Calculated properties

Ti on nitride planes Al·Al·Al·Ga·Al·Al·Ga·Al on GaN at −1.9% strain, In in channel plane 2 by PBE (remark: planes in order from the GaN) -> sheet carrier density 14.0 10¹²/cm², φb,mean 1.38 eV, depth of the 2DEG 3.80 Å, subband energy separation 0.988 eV